MS-B86bl predicts that Ta₈Sn(110) surface (I4/mmm, tetragonal) (20.8 Å film) has a work function of 4.74 eV.